Calculated properties

## hydroxylated (001) surface of anatase TiO2 with 4.7 terminal OH groups per nm², N atom (in C7H20NSi, which has no bond to the surface; bonded to H, 2 C and Si; donating an H bond to O) of reacted SiMe3(NEt2) (turned into C7H20NSi (with H from the slab, with no bond to the surface)), at a coverage of 0.78/nm²
r²SCAN ΔSCF on r²SCAN+rVV10 geometries results
remark: its lab check passed, but had no case like this; the real surface's full reconstruction is left out; other products may be lower
N 1s binding energy (referenced to the vacuum level of the adsorbate-free surface, calibrated to one measured line): 406.39 eV

## slab of AlN(0001) passivated with OH on ¾ of its uppermost Al atoms and H2O on the remaining ¼, at an added HCl coverage of 1.0 per nm², in-plane supercell area: 1.00 nm2
r²SCAN+rVV10 results
remark: a rebuilt layer, which a real surface needn't reach; the polar slab has an unscreened field; the starting surface has a lower form
mean QTAIM (Bader) atomic charge in the starting surface, surface N subsequently bonded to 1 added H: -2.49 e
mean QTAIM (Bader) atomic charge of surface N in the modified surface, 1 added H attached: -2.00 e
average initial length of the N–Al back bonds left unbroken by the modification, for surface N atoms that bond to 1 added H: 1.890 angstrom
mean d(N–Al) of intact back bonds, post-modification, surface N with 1 added H: 1.901 angstrom

## a single Sb adatom on Ni(100)
RPBE results
shortest distance to an Ni atom at the transition state of the lowest-barrier hop: 2.42 angstrom
height above the topmost atom of the clean surface at the saddle point of the lowest-barrier hop: 1.99 angstrom
Bader charge at the transition state of the lowest-barrier hop: 0.19 e
Hirshfeld spin moment (absolute value) of the diffusing adatom at the top of the lowest hopping barrier: 0.01 μ_B

## hexagonal GaN, Mn_Ga-Sn_Ga, charge 0, spin 5/2, about C1 symmetry, nucleus: Mn with 4 N at 2.05 to 2.09 Å, part of the defect and with the most spin
PBEsol on HSE06 geometries results
N↑ − N↓ in the atom's Voronoi cell: 4.333 electrons

## indium zinc oxide (amorphous, 1 In per 1 Zn), O atom (bonded to 2 In and 2 Zn; 2.97 Å from the defect) at interstitial H (charge -1; as H on metal; nearest metals Zn at 1.6 Å, Zn at 1.6 Å, In at 2.9 Å, In at 2.9 Å and In at 3.2 Å)
HSE06 on r²SCAN geometries results
remark: such values missed their lab check; a learned potential made the glass; usually not the lowest form at this charge; includes a lasting rearrangement of the glass
¹⁷O NMR quadrupolar coupling parameter C_Q: -4.22 MHz

## amorphous TeO2 network, reaction Te-O + NH3 → Te-NH2 + H-O of one molecule with one Te-O bond, at a typical Te–O–Te linkage of 123°, breaking bond 1.99 Å, target Te bonded to 4 O, leaving O to 2 Te
r²SCAN+rVV10 results
remark: not checked against measurements; a learned potential made the glass; other bonds change too
E(pre-reaction complex) − E(empty glass) − E(free molecule): 0.05 eV

## the reaction Al(Me-amd)Cl2* → AlCl2* + Me-amd* on Al/Cu-terminated θ-CuAl2(101), Me-amd: N,N'-dimethylacetamidinate
rev-vdW-DF2 results
remark: this method puts whole depositions too far uphill
ΔE_rxn (species adsorbed separately): 0.44 eV

## acid hydrolysis of the Sc–O bond in the Sc2O3 cluster model ScCl2(H2O)-OSc(OH)2(H2O) by aqueous H3O⁺, hydrolysis in 1 M etchant with 3 extra explicit solvent waters
ωB97M-V/C-PCM//B3LYP-D4 results
remark: this method missed its lab check; the change with temperature is unreliable; the metal has fewer neighbors than in many solids, so may react far more easily than its film; the metal may hold too few waters; ωB97M-V's barriers on metals are below measured ones; forms with a further bridge, which can be much lower, were left out
log10 of the pseudo-first-order Eyring rate constant per bond in s⁻¹ at 80 °C and 1 mol/L etchant: 2.8
log10 of the pseudo-first-order Eyring rate constant per bond in s⁻¹ at 160 °C and 1 mol/L etchant: 4.5

## a-Al2O3 on a-In3GaZn2O8, O atom (bonded to 2 Al at 1.72 to 1.73 Å and 1 In at 2.24 Å; 2.9 Å from the defect's centre; 0.6 Å into the amorphous In3GaZn2O8 from the interface) at an O vacancy (charge 0; 1.2 Å into the amorphous Al2O3 from the interface) in a stack
r²SCAN ΔSCF on HSE06 geometries results
remark: atoms' shifts narrowly missed their lab check; one small model of the interface
O 1s chemical shift relative to the same atom in the absence of the defect: -0.19 eV

## the second transition state in the aqueous cleavage of the Si-F bond of Si(OH)3-F by acid hydrolysis with H3O⁺, 6 further explicit waters, etchant at 1 mol/L, associative path; at this point: H transfer
B3LYP-D4/C-PCM results
interatomic distance r(Si-F) for the bond to the departing group: 1.757 angstrom
absolute value of the imaginary frequency: 553 cm-1

## Mo (Im-3m, cubic), randomly distributed substitutional Ru on Mo sites, 12.0 defects per 100 lattice sites
PBEsol results
d_min(Ru–Ru): 2.73 angstrom
smallest separation between any ruthenium atom and its nearest molybdenum neighbour: 2.55 angstrom
d_min(Mo–Mo): 2.57 angstrom

## monoclinic HfO2, C_O-La_Hf, 3-coordinate O site, mean O–Hf bond length 2.08 Å, spin-only moments 1 μB (charge +2) and 2 μB (charge +1), charge +1 in a higher-lying local minimum
HSE06 results
remark: it has rearranged away from the named sites; one charge is never the lowest (negative U); such values missed their lab check
energy released on relaxing charge state +2 from the equilibrium geometry of charge state +1 to its own: 1.06 eV
SHR in charge state +2, from the geometry of charge state +1: 31
effective phonon energy ħΩ in charge state +2, along the +2/+1 configuration coordinate: 28 meV
energy released on relaxing charge state +1 from the equilibrium geometry of charge state +2 to its own: 1.05 eV
SHR in charge state +1, from the geometry of charge state +2: 30
effective phonon energy ħΩ in charge state +1, along the +2/+1 configuration coordinate: 29 meV

## amorphous In-Ga-Zn oxide (In:Ga:Zn = 1:3:2), O atom (bonded to 1 Ga and 2 Zn; to 1 Ga and 3 Zn without the defect; 3.18 Å from the defect) at interstitial H (charge -1; as a hydroxyl; nearest metals Ga at 2.4 Å, Zn at 2.4 Å, In at 2.7 Å, Ga at 3.0 Å and Ga at 3.0 Å)
LAK on r²SCAN geometries results
remark: such values missed their lab check; a learned potential made the glass; metals trap two of the electrons, and in HSE06 such forms are almost never as stable as charge +1
¹⁷O NMR quadrupolar coupling parameter C_Q: 3.58 MHz

## ZnO(0001) (wurtzite, hydroxylated, 5.6 bridging OH/nm²), C atom (bonded to 2 O, and to O of the surface) of intact adsorbed CO2, at a coverage of 0.92/nm²
PBEsol ΔSCF on r²SCAN+rVV10 geometries results
remark: not checked against measurements; the slab has an unscreened polarization field; a bond of the surface opens; less sure, as electrons probably drifted into a level that the hole pulls down
C 1s BE shift from C with 2 bonded O neighbors in CO2 vapor: -5.47 eV

## indium zinc oxide (amorphous, 1 In per 2 Zn), O atom (of a hydroxyl; neighbours Zn at 1.96 Å (which has 5 O), Zn at 2.02 Å (4 O), Zn at 2.03 Å (4 O); H at 0.968 Å; 0.97 Å from the defect) at interstitial H (charge +1; as a hydroxyl; nearest metals Zn at 2.5 Å, Zn at 2.6 Å, Zn at 2.6 Å, Zn at 2.7 Å and Zn at 2.9 Å)
r²SCAN with half a core hole results
remark: such values missed their lab check; a learned potential made the glass
chemical shift of the O K absorption edge onset vs. the same atom with the defect absent: 2.23 eV
O K-edge XAS spectral centroid relative to that of the same atom in the absence of the defect: 1.23 eV

## hafnon (HfSiO4), La_Hf-P_Si, charge +1, spin 1/2, about C2v symmetry, nucleus: Hf with 8 O at 2.08 to 2.34 Å, 2.15 Å from the atom with the most spin, mean of 2 alike
PBEsol on HSE06 geometries results
remark: not a gapped ground state in this method; the isotropic part lacks core polarization
isotropic component of the ¹⁷⁷Hf hyperfine tensor: -5.26 MHz
dipolar ¹⁷⁷Hf hyperfine coupling constant T (A∥ = a_iso + 2T): 1.25 MHz

## TiSi (Pnma, orthorhombic), vacancy-mediated tantalum diffusion, on the Ti site, paired with a V_Ti, axes b < c < a
r2SCAN results
remark: not checked against measurements
binding energy of the solute–vacancy pair (positive values mean binding): 0.12 eV

## Hf on Si's site near the interface of HfO2 on Si(001), 0.4 Å into the amorphous HfO2 from interface 2, the lower (001) face of Si against HfO2, at a site bonded to 2 O + 2 Si
HSE06 results
remark: one site in one model
M_tot (spin) for charge state +2: 0.00 μ_B
d(Hf–O), shortest bond of the Hf atom, q = +2: 1.830 angstrom
net atomic charge on the Hf atom from IAO population analysis, charge state +2: 1.40 e

## atomic Co incorporated interstitially in silicon-rich a-SiN:H ([H] = 13 at.%), defect charge -1, EF at mid-gap, mean over cells (lowest-energy site in each)
HSE06 on r²SCAN geometries results
remark: not checked against measurements; the glass is a bond-switching model; this method may prefer other sites
solution energy (atomic Co reference): -2.35 eV

## amorphous multicomponent oxide with In, Ga and Zn cations in a mole ratio of 1:3:6, In atom (bonded to 4 O; 3.96 Å from the defect) at an O vacancy holding two H (charge 0; as two H on metals; the missing O was bonded to 4 Zn; nearest metals Zn at 1.8 Å, Zn at 2.1 Å, Zn at 2.4 Å, Zn at 2.8 Å and Ga at 3.4 Å)
LAK on r²SCAN geometries results
remark: such values missed their lab check, which had only other elements; a learned potential made the glass
quadrupole coupling constant C_Q of ¹¹⁵In: -275 MHz

## vacancy on an O site near the interface of nitrided SiO2 with Si(001), 0.9 Å into the Si from interface 1, Si coordination 2
HSE06 results
remark: one site in one model; one charge is only metastable; this method missed its lab check
Et − Ev (0/-1), Si: 2.99 eV
Ec − E(0/-1), Si: -1.87 eV
0/-1 CTL referenced to the VBM of amorphous SiO2: 6.81 eV
energy from the 0/-1 transition level up to the amorphous SiO2 CBM: 0.67 eV
Et − Ev (0/-2), Si: 2.26 eV
Ec − E(0/-2), Si: -1.13 eV

## HfC (Fm-3m, cubic), vacancy-mediated manganese diffusion, substitutional on the C site, paired with V_C
PBEsol on r²SCAN geometries results
remark: not checked against measurements; activation energies built on it missed their lab check
3D migration barrier: 2.38 eV
maximum saddle-point energy of the dopant-moving jumps, with the lowest dopant–vacancy pair as zero: 0.30 eV

## beta-Ga2O3 (C2/m, monoclinic), N_O-H_i, 3-coordinate O site, mean O–Ga bond length 1.91 Å, spin-only moments 1 μB (charge +3) and 0 μB (charge +2), charge +2 in a higher-lying local minimum
DD-r²SCAN results
remark: the pair isn't bound at some charges; the host also self-traps holes; such barriers missed their lab check, and real ones can be far lower
hole capture barrier Eb (classical, CCD, initial charge state q = +2): 0.08 eV
Marcus barrier height for hole trapping at the defect with charge +2: 0.12 eV

## 4H-SiC(0001):OH (1 OH per top Si), band of the rock of CH3 bonded to Si (mixed with the antisymmetric Si-C stretch of CH3 bonded to Si; Si-C stretch of CH3 bonded to Si; the 3rd highest in wavenumber of 3 such; 2 modes per cell) at the reacting site after the step O-H* + SiMe3(NMe2) → O-SiMe3* + HNMe2, slab model with a cell area of 1.0 nm²
PBEsol results
remark: not checked against measurements; an idealized termination; the product may have lower forms; rough, from few k-points
in-plane infrared intensity Ix + Iy per cell: 0.9 km/mol

## Ti3SiC2 (P63/mmc, hexagonal), Cr_i
r2SCAN results
Cr Bader charge: -0.25 e
μ(Cr): 0.92 μ_B
Ω_rel: 10.8 Å³
closest Cr-Si contact: 2.24 angstrom
closest Cr-Ti contact: 2.52 angstrom

## NbB2 (P6/mmm, hexagonal), Au_B
r2SCAN results
Au Bader charge: -1.46 e
μ(Au): 0 μ_B
Ω_rel: 17.3 Å³
closest Au-B contact: 2.04 angstrom
closest Au-Nb contact: 2.63 angstrom

## α-cristobalite SiO2(101) with 4.9 single silanols per nm², band of the O-H stretch of OH bonded to Si (one mode per cell) at the reacting site after the step O-H* + SiMe3(OEt) → O-SiMe2(OEt)* + CH4, 1.6 nm² cell
PBEsol results
remark: not checked against measurements; the product may have lower forms
out-of-plane IR intensity per cell: 0.5 km/mol

## inward-diffusion transition state of P at the stepped Ir(211) surface, 1.4 P/nm², most stable subsurface site at depth ≤ 2.15 Å ↔ most stable site at depth 2.15–4.3 Å
rev-vdW-DF2 results
remark: the saddle leads to a state with a displaced host atom
height of the phosphorus atom over the uppermost atoms of the pristine surface: -3.51 angstrom
minimum P–Ir interatomic distance: 2.17 angstrom
q_Bader(P): 0.60 e

## Mg monomer at an A step (square microfacet) on Au(111)
PBEsol results
remark: the same calculation in r2SCAN+rVV10 missed its lab check on metal adatoms; the adatom is metastable, as it's lower once it enters or rearranges the surface
adsorption energy at the step foot, relative to the free atom (negative = bound): -3.007 eV

## N_2O≡Si• dangling bond with added S, near the Si4O5N2/Si(001) interface, 4.1 angstroms inside the Si4O5N2 (amorphous) from interface 1
HSE06 results
remark: one site in one model; the site was built around H, so may be tight; a lower structure may be missing; the passivant also bonds to other atoms; not checked against measurements
binding energy with respect to atomic S (positive = exothermic binding), q = -1 → -1: 3.24 eV
energy gained on binding a free sulfur atom when the Fermi level lies at silicon mid-gap: 2.49 eV
S detachment energy to a free atom (electron chemical potential at the Si conduction band bottom, positive if bound): 3.06 eV

## Hf(OiPr)4 adsorbed on Si0.5Ge0.5(100)-(2×1), with one H on each dimer atom, coverage 0.41 per nm², reacted: its Hf on 1 Ge, 1 of its O on 1 Si, inserted into a surface bond, and in the surface 1 Ge-Si bond opened
HSE06-D3//r²SCAN+rVV10 results
remark: not checked against measurements; one random arrangement of the alloy; counts from the monomer, though the vapour can be largely dimers; other products may be lower
reaction energy for chemisorption from the gas, with reaction at the surface (negative = exothermic): -0.97 eV

## gaseous SnBrI2, name: bromodiiodotin
binary-encounter-Bethe (BEB) theory on G0W0 levels//ωB97X-D3(BJ) results
remark: not checked against measurements
electron energy E_max at peak ionization cross section: 53 eV